DFT results

Calculations on the magnesium manganese oxide MgMn4O5 (P3m1, #156) with r²SCAN yield a largest local magnetic moment (spin contribution) of 4.480 Bohr magnetons.
Calculations on the indium aluminum gallium oxide InAlGa2O6 (Cm, #8) with PBEsol yield a volume of 10.7 Å³/atom.
Calculations on the cobalt nickel silicide Co2NiSi6 (I4/mmm, #139) (-1% [110] uniaxial strain) with PBE yield an average DOS within approximately ±0.2 eV of the Fermi level of 0.255 states/eV per atom, a strain energy of 0.563 meV/atom and a σ (uniaxial, tension positive) of -1.340 GPa.
Calculations on NiMnAsBr (P3m1, #156) (under an applied pressure of 12 GPa) with PBEsol yield a relative volume change of -13.27 %.
With revPBE, we obtain for beta-caesium chloride (remark: doubtful) a hole effective mass m_h* harmonically averaged over directions of 2.209 m_0.
With PET-OMat-S (machine-learned potential), we obtain for Ru2PtNi intermetallic (Pmmm, #47) a ΔE_f of 0.11 eV/atom.
In the lab, HfO2 (phase not stated) shows a smallest direct gap of 5.9 eV. Calculations on cubic hafnium(IV) oxide (Fm-3m, #225) with LDA yield a theoretical min. direct gap of 3.746 eV.
With PBE+U, we obtain for the potassium manganese chromium fluoride K2MnCrF7 (Imma, #74) a unit cell dimension a of 7.753 Å, a b lattice parameter of 10.92 Å and a unit-cell parameter c of 8.164 Å.
Calculations on the lanthanum manganese antimonide La2MnSb4 (P-4m2, #115) (under +5.4% shear between [100] and [001]) with PBEsol yield a theoretical energy band gap of 0.00 eV.
In experiments on CaO (Fm-3m), the density is 3.35 g/cm³ (theoretical density) and a = 4.81 Å (cubic, powder, 298 K, X-ray diffraction). Calculations on B1 burnt lime with r²SCAN yield a volumetric mass density of 3.349 g cm⁻³, a mean nearest-neighbour distance of 2.405 Å, a unit cell dimension a of 4.809 Å and an average Ca-site bond length (6 nearest neighbors) of 2.405 Å.
With PET-MAD-S 1.6 (machine-learned potential), we obtain for ZnSnSb2 (I-42d) (remark: without LO-TO splitting) a top zone-centre optical mode of 204 cm⁻¹.
With PBE, we obtain for the lanthanum bismuth telluride LaBiTe3 (Cmcm, #63) (remark: doubtful: the gap is so narrow that the bands may be crossed or inverted) a theoretical min. direct gap of 0.138 eV.
Calculations on the cadmium scandium telluride CdSc2Te4 (I-4, #82) with r²SCAN yield a hole effective mass m_h* harmonically averaged over directions of 2.266 m_0.
Calculations on ZnBeSTe (Cm, #8) (under biaxial strain of -1.6% in the (001) plane) with HSE06@PBE yield a theoretical energy band gap of 2.25 eV.
Calculations on a two-dimensional structure of Ga5InTe5Se (biaxial in-plane strain ε = +1.5%) with r²SCAN (remark: doubtful) yield a VBM depth below vacuum of 5.60 eV.
Calculations on Ru11Mo intermetallic (Pmm2, #25) (+3% [100] uniaxial strain) with MS2 yield an average DOS within approximately ±0.4 eV of the Fermi level of 0.805 states/eV per atom, a strain energy of 17.42 meV/atom and a σ (uniaxial, tension positive) of 13.24 GPa.
Calculations on the lead zinc sulfide PbZnS2 (P3m1, #156) with HSE06@PBE yield a theoretical min. direct gap of 2.395 eV.
Calculations on Al3PAs2 (P3m1, #156) with PBE yield a hole effective mass m_h* harmonically averaged over directions of 0.263 m_0, a G_H of 42.20 GPa, an isotropic Young's modulus in the Voigt–Reuss–Hill (VRH) scheme of 105.9 GPa, an elastic constant C11 of 135.9 GPa and an elastic constant C12 of 44.13 GPa.
With PBE, we obtain for the calcium magnesium copper sulfide CaMgCuS3 (P-62c, #190) a ΔE_f of -1.02 eV/atom.
With EAM (force field), we obtain for NiCu3 (I4/mmm) a volume of 11.6 Å³/atom.
Calculations on a two-dimensional structure of ordered MoSe0.5Te1.5 (uniaxial strain ε_xx = +1%, x ∥ shortest lattice vector) with PBE yield a strain energy of 0.791 meV/atom and an in-plane uniaxial stress (+ tensile, − compressive) of 0.807 N/m.
Calculations on Pb3Sn2Se2Te3 (I4mm) with PBE yield a min. optical phonon freq. at Γ (imag. as negative) of -73.23 cm⁻¹.
With SevenNet-l3i5+D3(BJ) (machine-learned potential), we obtain for ordered Hf0.25Ti0.75O2 (Cm, #8) (under biaxial strain of -1.2% in the (010) plane) a volume of 12.5 Å³/atom.
With rev-vdW-DF2, we obtain for a two-dimensional structure of GeSb2Se4 (remark: doubtful) a VBM depth below vacuum of 5.87 eV.